{"formula": "gaseous Si(vinyl)Cl", "case": "name: chloro(vinyl)silicon", "xc": "G0W0@ωB97X-D3(BJ)//ωB97X-D3(BJ)", "binding energy of occupied level 7 (counted from the highest, with levels of like energy grouped) [eV]": 15.8, "binding energy of occupied level 8 (counted from the highest, with levels of like energy grouped) [eV]": 17.0, "binding energy of occupied level 9 (counted from the highest, with levels of like energy grouped) [eV]": 19.6}
{"formula": "gaseous CrO2(NMe2)2", "case": "name: bis(dimethylamido)dioxochromium", "xc": "G0W0@ωB97X-D3(BJ)//ωB97X-D3(BJ)", "remark": "not checked against measurements", "binding energy of occupied level 7 (counted from the highest, with levels of like energy grouped) [eV]": 12.6, "binding energy of occupied level 8 (counted from the highest, with levels of like energy grouped) [eV]": 12.8, "binding energy of occupied level 9 (counted from the highest, with levels of like energy grouped) [eV]": 13.4, "binding energy of occupied level 10 (counted from the highest, with levels of like energy grouped) [eV]": 13.5, "binding energy of occupied level 11 (counted from the highest, with levels of like energy grouped) [eV]": 13.8, "binding energy of occupied level 12 (counted from the highest, with levels of like energy grouped) [eV]": 14.1}
{"formula": "gaseous SiH2(iPr)", "case": "name: dihydrido(isopropyl)silicon", "xc": "G0W0@ωB97X-D3(BJ)//ωB97X-D3(BJ)", "remark": "not checked against measurements", "binding energy of occupied level 7 (counted from the highest, with levels of like energy grouped) [eV]": 13.9, "binding energy of occupied level 8 (counted from the highest, with levels of like energy grouped) [eV]": 14.5, "binding energy of occupied level 9 (counted from the highest, with levels of like energy grouped) [eV]": 14.9, "binding energy of occupied level 10 (counted from the highest, with levels of like energy grouped) [eV]": 15.7, "binding energy of occupied level 11 (counted from the highest, with levels of like energy grouped) [eV]": 16.7, "binding energy of occupied level 12 (counted from the highest, with levels of like energy grouped) [eV]": 17.2}
{"formula": "gaseous GeCl2I2", "case": "name: dichlorodiiodogermane", "xc": "G0W0@ωB97X-D3(BJ)//ωB97X-D3(BJ)", "binding energy of occupied level 7 (counted from the highest, with levels of like energy grouped) [eV]": 13.7, "binding energy of occupied level 8 (counted from the highest, with levels of like energy grouped) [eV]": 14.3, "binding energy of occupied level 9 (counted from the highest, with levels of like energy grouped) [eV]": 17.7}
{"formula": "gaseous Cu(dmap)", "case": "name: (1-dimethylamino-2-propoxo)copper", "xc": "G0W0@ωB97X-D3(BJ)//ωB97X-D3(BJ)", "remark": "not checked against measurements", "binding energy of occupied level 7 (counted from the highest, with levels of like energy grouped) [eV]": 11.0, "binding energy of occupied level 8 (counted from the highest, with levels of like energy grouped) [eV]": 12.0, "binding energy of occupied level 9 (counted from the highest, with levels of like energy grouped) [eV]": 12.3, "binding energy of occupied level 10 (counted from the highest, with levels of like energy grouped) [eV]": 13.1, "binding energy of occupied level 11 (counted from the highest, with levels of like energy grouped) [eV]": 14.0, "binding energy of occupied level 12 (counted from the highest, with levels of like energy grouped) [eV]": 14.2}
{"formula": "gaseous CoCl", "case": "name: cobalt monochloride", "xc": "G0W0@ωB97X-D3(BJ)//ωB97X-D3(BJ)", "remark": "not checked against measurements", "binding energy of occupied level 7 (counted from the highest, with levels of like energy grouped) [eV]": 11.9, "binding energy of occupied level 8 (counted from the highest, with levels of like energy grouped) [eV]": 11.9, "binding energy of occupied level 9 (counted from the highest, with levels of like energy grouped) [eV]": 12.4, "binding energy of occupied level 10 (counted from the highest, with levels of like energy grouped) [eV]": 23.3}
{"formula": "gaseous LaCp", "case": "name: (cyclopentadienyl)lanthanum", "xc": "G0W0@ωB97X-D3(BJ)//ωB97X-D3(BJ)", "remark": "not checked against measurements; a ground state's spin is unsure; spin-contaminated", "binding energy of occupied level 7 (counted from the highest, with levels of like energy grouped) [eV]": 17.9, "binding energy of occupied level 8 (counted from the highest, with levels of like energy grouped) [eV]": 22.3, "binding energy of occupied level 9 (counted from the highest, with levels of like energy grouped) [eV]": 24.6, "binding energy of occupied level 10 (counted from the highest, with levels of like energy grouped) [eV]": 25.2, "binding energy of occupied level 11 (counted from the highest, with levels of like energy grouped) [eV]": 27.3}
{"formula": "gaseous CuCp(PF3)", "case": "name: (cyclopentadienyl)(trifluorophosphine)copper", "xc": "G0W0@ωB97X-D3(BJ)//ωB97X-D3(BJ)", "remark": "not checked against measurements", "binding energy of occupied level 7 (counted from the highest, with levels of like energy grouped) [eV]": 13.6, "binding energy of occupied level 8 (counted from the highest, with levels of like energy grouped) [eV]": 14.3, "binding energy of occupied level 9 (counted from the highest, with levels of like energy grouped) [eV]": 16.2, "binding energy of occupied level 10 (counted from the highest, with levels of like energy grouped) [eV]": 16.7, "binding energy of occupied level 11 (counted from the highest, with levels of like energy grouped) [eV]": 17.4, "binding energy of occupied level 12 (counted from the highest, with levels of like energy grouped) [eV]": 17.8}
{"formula": "gaseous nPrCHO", "case": "name: butanal", "xc": "G0W0@ωB97X-D3(BJ)//ωB97X-D3(BJ)", "binding energy of occupied level 7 (counted from the highest, with levels of like energy grouped) [eV]": 14.7, "binding energy of occupied level 8 (counted from the highest, with levels of like energy grouped) [eV]": 15.7, "binding energy of occupied level 9 (counted from the highest, with levels of like energy grouped) [eV]": 16.5, "binding energy of occupied level 10 (counted from the highest, with levels of like energy grouped) [eV]": 16.6, "binding energy of occupied level 11 (counted from the highest, with levels of like energy grouped) [eV]": 18.9}
{"formula": "gaseous BiS", "case": "name: bismuth monosulfide", "xc": "G0W0@ωB97X-D3(BJ)//ωB97X-D3(BJ)", "remark": "not checked against measurements", "binding energy of occupied level 7 (counted from the highest, with levels of like energy grouped) [eV]": 16.8, "binding energy of occupied level 8 (counted from the highest, with levels of like energy grouped) [eV]": 17.4, "binding energy of occupied level 9 (counted from the highest, with levels of like energy grouped) [eV]": 21.5}
{"formula": "gaseous WF5(NiPr2)", "case": "name: (diisopropylamido)pentafluorotungsten", "xc": "G0W0@ωB97X-D3(BJ)//ωB97X-D3(BJ)", "remark": "not checked against measurements", "binding energy of occupied level 7 (counted from the highest, with levels of like energy grouped) [eV]": 13.8, "binding energy of occupied level 8 (counted from the highest, with levels of like energy grouped) [eV]": 13.8, "binding energy of occupied level 9 (counted from the highest, with levels of like energy grouped) [eV]": 14.1, "binding energy of occupied level 10 (counted from the highest, with levels of like energy grouped) [eV]": 14.2, "binding energy of occupied level 11 (counted from the highest, with levels of like energy grouped) [eV]": 14.2, "binding energy of occupied level 12 (counted from the highest, with levels of like energy grouped) [eV]": 14.8}
{"formula": "gaseous RhCl(PF3)2", "case": "name: chlorobis(trifluorophosphine)rhodium", "xc": "G0W0@ωB97X-D3(BJ)//ωB97X-D3(BJ)", "remark": "not checked against measurements", "binding energy of occupied level 7 (counted from the highest, with levels of like energy grouped) [eV]": 12.4, "binding energy of occupied level 8 (counted from the highest, with levels of like energy grouped) [eV]": 14.6, "binding energy of occupied level 9 (counted from the highest, with levels of like energy grouped) [eV]": 14.7, "binding energy of occupied level 10 (counted from the highest, with levels of like energy grouped) [eV]": 16.5, "binding energy of occupied level 11 (counted from the highest, with levels of like energy grouped) [eV]": 16.9, "binding energy of occupied level 12 (counted from the highest, with levels of like energy grouped) [eV]": 17.2}
{"formula": "gaseous WOCl4(py)", "case": "name: tetrachlorooxo(pyridine)tungsten", "xc": "G0W0@ωB97X-D3(BJ)//ωB97X-D3(BJ)", "remark": "not checked against measurements", "binding energy of occupied level 7 (counted from the highest, with levels of like energy grouped) [eV]": 11.5, "binding energy of occupied level 8 (counted from the highest, with levels of like energy grouped) [eV]": 11.7, "binding energy of occupied level 9 (counted from the highest, with levels of like energy grouped) [eV]": 12.2, "binding energy of occupied level 10 (counted from the highest, with levels of like energy grouped) [eV]": 12.8, "binding energy of occupied level 11 (counted from the highest, with levels of like energy grouped) [eV]": 13.6, "binding energy of occupied level 12 (counted from the highest, with levels of like energy grouped) [eV]": 13.9}
{"formula": "gaseous As(SH)3", "case": "name: tris(sulfanyl)arsine", "xc": "G0W0@ωB97X-D3(BJ)//ωB97X-D3(BJ)", "binding energy of occupied level 7 (counted from the highest, with levels of like energy grouped) [eV]": 18.5}
{"formula": "gaseous TiCl2(NEt2)", "case": "name: dichloro(diethylamido)titanium", "xc": "G0W0@ωB97X-D3(BJ)//ωB97X-D3(BJ)", "remark": "not checked against measurements", "binding energy of occupied level 7 (counted from the highest, with levels of like energy grouped) [eV]": 12.7, "binding energy of occupied level 8 (counted from the highest, with levels of like energy grouped) [eV]": 12.8, "binding energy of occupied level 9 (counted from the highest, with levels of like energy grouped) [eV]": 12.9, "binding energy of occupied level 10 (counted from the highest, with levels of like energy grouped) [eV]": 13.2, "binding energy of occupied level 11 (counted from the highest, with levels of like energy grouped) [eV]": 13.6, "binding energy of occupied level 12 (counted from the highest, with levels of like energy grouped) [eV]": 14.0}
{"formula": "gaseous AsCl2(NEt2)", "case": "name: dichloro(diethylamino)arsine", "xc": "G0W0@ωB97X-D3(BJ)//ωB97X-D3(BJ)", "binding energy of occupied level 7 (counted from the highest, with levels of like energy grouped) [eV]": 12.9, "binding energy of occupied level 8 (counted from the highest, with levels of like energy grouped) [eV]": 13.4, "binding energy of occupied level 9 (counted from the highest, with levels of like energy grouped) [eV]": 13.8, "binding energy of occupied level 10 (counted from the highest, with levels of like energy grouped) [eV]": 14.0, "binding energy of occupied level 11 (counted from the highest, with levels of like energy grouped) [eV]": 14.9, "binding energy of occupied level 12 (counted from the highest, with levels of like energy grouped) [eV]": 14.9}
{"formula": "gaseous RhBr(CO)3", "case": "name: bromotricarbonylrhodium", "xc": "G0W0@ωB97X-D3(BJ)//ωB97X-D3(BJ)", "remark": "not checked against measurements", "binding energy of occupied level 7 (counted from the highest, with levels of like energy grouped) [eV]": 11.7, "binding energy of occupied level 8 (counted from the highest, with levels of like energy grouped) [eV]": 15.4, "binding energy of occupied level 9 (counted from the highest, with levels of like energy grouped) [eV]": 16.7, "binding energy of occupied level 10 (counted from the highest, with levels of like energy grouped) [eV]": 17.2, "binding energy of occupied level 11 (counted from the highest, with levels of like energy grouped) [eV]": 17.7, "binding energy of occupied level 12 (counted from the highest, with levels of like energy grouped) [eV]": 19.9}
{"formula": "gaseous CdI", "case": "name: cadmium monoiodide", "xc": "G0W0@ωB97X-D3(BJ)//ωB97X-D3(BJ)", "remark": "not checked against measurements", "binding energy of occupied level 7 (counted from the highest, with levels of like energy grouped) [eV]": 20.5}
{"formula": "gaseous PH(iPr)", "case": "name: hydrido(isopropyl)phosphorus", "xc": "G0W0@ωB97X-D3(BJ)//ωB97X-D3(BJ)", "remark": "not checked against measurements", "binding energy of occupied level 7 (counted from the highest, with levels of like energy grouped) [eV]": 14.0, "binding energy of occupied level 8 (counted from the highest, with levels of like energy grouped) [eV]": 14.5, "binding energy of occupied level 9 (counted from the highest, with levels of like energy grouped) [eV]": 15.1, "binding energy of occupied level 10 (counted from the highest, with levels of like energy grouped) [eV]": 15.8, "binding energy of occupied level 11 (counted from the highest, with levels of like energy grouped) [eV]": 18.2, "binding energy of occupied level 12 (counted from the highest, with levels of like energy grouped) [eV]": 18.6}
{"formula": "gaseous AsCl2(OEt)", "case": "name: dichloro(ethoxy)arsine", "xc": "G0W0@ωB97X-D3(BJ)//ωB97X-D3(BJ)", "binding energy of occupied level 7 (counted from the highest, with levels of like energy grouped) [eV]": 12.9, "binding energy of occupied level 8 (counted from the highest, with levels of like energy grouped) [eV]": 13.6, "binding energy of occupied level 9 (counted from the highest, with levels of like energy grouped) [eV]": 14.2, "binding energy of occupied level 10 (counted from the highest, with levels of like energy grouped) [eV]": 14.5, "binding energy of occupied level 11 (counted from the highest, with levels of like energy grouped) [eV]": 15.0, "binding energy of occupied level 12 (counted from the highest, with levels of like energy grouped) [eV]": 16.4}
{"formula": "gaseous ZrCl4(NH3)", "case": "name: amminetetrachlorozirconium", "xc": "G0W0@ωB97X-D3(BJ)//ωB97X-D3(BJ)", "remark": "not checked against measurements", "binding energy of occupied level 7 (counted from the highest, with levels of like energy grouped) [eV]": 13.0, "binding energy of occupied level 8 (counted from the highest, with levels of like energy grouped) [eV]": 13.3, "binding energy of occupied level 9 (counted from the highest, with levels of like energy grouped) [eV]": 14.5, "binding energy of occupied level 10 (counted from the highest, with levels of like energy grouped) [eV]": 18.6, "binding energy of occupied level 11 (counted from the highest, with levels of like energy grouped) [eV]": 24.2, "binding energy of occupied level 12 (counted from the highest, with levels of like energy grouped) [eV]": 24.5}
{"formula": "gaseous Ge(dmamp)", "case": "name: (1-dimethylamino-2-methyl-2-propoxo)germanium", "xc": "G0W0@ωB97X-D3(BJ)//ωB97X-D3(BJ)", "remark": "not checked against measurements", "binding energy of occupied level 7 (counted from the highest, with levels of like energy grouped) [eV]": 11.7, "binding energy of occupied level 8 (counted from the highest, with levels of like energy grouped) [eV]": 11.9, "binding energy of occupied level 9 (counted from the highest, with levels of like energy grouped) [eV]": 12.4, "binding energy of occupied level 10 (counted from the highest, with levels of like energy grouped) [eV]": 12.5, "binding energy of occupied level 11 (counted from the highest, with levels of like energy grouped) [eV]": 13.1, "binding energy of occupied level 12 (counted from the highest, with levels of like energy grouped) [eV]": 13.7}
{"formula": "gaseous MnEt(CO)4", "case": "name: tetracarbonyl(ethyl)manganese", "xc": "G0W0@ωB97X-D3(BJ)//ωB97X-D3(BJ)", "remark": "not checked against measurements", "binding energy of occupied level 7 (counted from the highest, with levels of like energy grouped) [eV]": 14.0, "binding energy of occupied level 8 (counted from the highest, with levels of like energy grouped) [eV]": 14.5, "binding energy of occupied level 9 (counted from the highest, with levels of like energy grouped) [eV]": 14.5, "binding energy of occupied level 10 (counted from the highest, with levels of like energy grouped) [eV]": 14.8, "binding energy of occupied level 11 (counted from the highest, with levels of like energy grouped) [eV]": 15.5, "binding energy of occupied level 12 (counted from the highest, with levels of like energy grouped) [eV]": 15.5}
{"formula": "gaseous SiF2(NMe2)", "case": "name: (dimethylamido)difluorosilicon", "xc": "G0W0@ωB97X-D3(BJ)//ωB97X-D3(BJ)", "remark": "not checked against measurements", "binding energy of occupied level 7 (counted from the highest, with levels of like energy grouped) [eV]": 15.2, "binding energy of occupied level 8 (counted from the highest, with levels of like energy grouped) [eV]": 15.5, "binding energy of occupied level 9 (counted from the highest, with levels of like energy grouped) [eV]": 15.7, "binding energy of occupied level 10 (counted from the highest, with levels of like energy grouped) [eV]": 16.1, "binding energy of occupied level 11 (counted from the highest, with levels of like energy grouped) [eV]": 16.2, "binding energy of occupied level 12 (counted from the highest, with levels of like energy grouped) [eV]": 16.3}